According to hybrid DFT (HSE06), RbScS2 (space group R-3m) has a calculated direct band gap of 3.68 eV and a calculated E_g^SOC of 2.77 eV.